Calculated properties

Task: estimate the r2SCAN result for Sr4AlRuO8 (space group Cmmm, no. 65).
Answer: electron mass (along a) 6.0 m_e, electron mass (along c) 6.9 m_e and electron mass (along b) 9.1 m_e

Q: What does r2SCAN give for Ba2As6O11 (space group P1, no. 1)?
A: The electron mass (at 17° from [1−10]) is 1.7 m_e and the electron mass (at 15° from a) is 7.3 m_e.

Q: What does r2SCAN give for Li3CuV4O12 (space group C2, no. 5)?
A: The electron mass (at 7° from c) is 2.1 m_e, the electron mass (at 7° from the normal to the bc plane) is 5.1 m_e and the electron mass (along b) is 5.3 m_e.

Task: estimate the r2SCAN+rVV10 result for KSn3As3 (space group Pnma, no. 62).
Answer: electron mass (along b) 0.16 m_e, electron mass (along a) 0.47 m_e and electron mass (along c) 0.73 m_e

Q: What does r2SCAN give for SrCmIO6 (space group P-31c, no. 163)?
A: The electron mass (in the ab plane) is 0.62 m_e and the electron mass (along c) is 0.76 m_e.

Task: estimate the r2SCAN+rVV10 result for MgSe2 (space group P63/mmc, no. 194).
Answer: electron mass (in the ab plane) 0.15 m_e and electron mass (along c) 0.16 m_e

Q: What does r2SCAN+U give for Ca3Co2O6 (space group C2/c, no. 15)?
A: The electron mass (at 8° from [10−1]) is 28 m_e.

Q: What does r2SCAN give for RbTiNbO5 (space group Pnma, no. 62)?
A: The electron mass (along b) is 0.73 m_e and the electron mass (along a) is 1.9 m_e.

Q: What does r2SCAN+rVV10 give for gallium(III) antimonide (space group P42/mnm, no. 136)?
A: The electron mass (in the ab plane) is 0.16 m_e and the electron mass (along c) is 0.34 m_e.
Measurements on GaSb (zincblende, F-43m) find an electron mass of 0.044 m_e (300 K) and an electron mass of 0.0412 m_e.

Q: What does r2SCAN give for GaRuSbO6 (space group P42nm, no. 102)?
A: The electron mass (in the ab plane) is 2.8 m_e and the electron mass (along c) is 32 m_e.

Q: What does r2SCAN give for Ba2AlNbS6 (space group R-3m, no. 166)?
A: The electron mass (in the ab plane) is 0.60 m_e and the electron mass (along c) is 0.32 m_e.

Q: What does r2SCAN+U+rVV10 give for NiFe2Cl8 (space group C2/m, no. 12)?
A: The electron mass (along c) is 6.8 m_e.

Task: estimate the r2SCAN+rVV10 result for C6H9NO7S (space group P-1, no. 2).
Answer: electron mass (at 11° from [110]) 11 m_e and electron mass (at 8° from c) 25 m_e

Q: What does r2SCAN+rVV10 give for SnSb3As (space group Cc, no. 9)?
A: The electron mass (at 5° from [101]) is 0.075 m_e, the electron mass (at 22° from c) is 0.48 m_e and the electron mass (along b) is 0.74 m_e.

Q: What does r2SCAN give for Fr2SiB4O9 (space group C2, no. 5)?
A: The electron mass (at 13° from c) is 0.46 m_e, the electron mass (along b) is 0.50 m_e and the electron mass (at 13° from the normal to the bc plane) is 0.53 m_e.

Task: estimate the r2SCAN result for Ag2Sc2PaS6 (space group C2/m).
Answer: electron mass (along b) 2.4 m_e, electron mass (at 16° from [10−1]) 3.3 m_e and electron mass (at 18° from [101]) 6.4 m_e

Task: estimate the r2SCAN+rVV10 result for Mg3GeTe4 (space group I-42m, no. 121).
Answer: electron mass (in the ab plane) 0.36 m_e and electron mass (along c) 1.9 m_e

Task: estimate the r2SCAN result for K2Ba(SO4)2 (space group R-3m, no. 166).
Answer: electron mass (in the ab plane) 0.51 m_e and electron mass (along c) 0.54 m_e

Q: What does r2SCAN give for KAlGe3O8 (space group Cm)?
A: The electron mass (along b) is 0.31 m_e, the electron mass (at 12° from a) is 0.40 m_e and the electron mass (at 12° from the normal to the ab plane) is 0.44 m_e.

Task: estimate the r2SCAN result for KGe3TaO9 (space group P-6c2, no. 188).
Answer: electron mass (in the ab plane) 0.85 m_e and electron mass (along c) 0.40 m_e

Task: estimate the r2SCAN result for DyYO2(CN2) (space group P3m1, no. 156).
Answer: electron mass (in the ab plane) 0.64 m_e and electron mass (along c) 1.4 m_e

Task: estimate the r2SCAN+rVV10 result for Cs2Ca2NpS6 (space group C2/m, no. 12).
Answer: electron mass (along b) 2.1 m_e, electron mass (normal to the bc plane) 5.0 m_e and electron mass (along c) 13 m_e

Task: estimate the r2SCAN result for Ba3TiTa4O15 (space group Pc, no. 7).
Answer: electron mass (along a) 0.40 m_e, electron mass (along c) 2.1 m_e and electron mass (along b) 2.8 m_e

Task: estimate the r2SCAN result for LiBaCoH6 (space group P312, no. 149).
Answer: electron mass (in the ab plane) 2.8 m_e and electron mass (along c) 1.2 m_e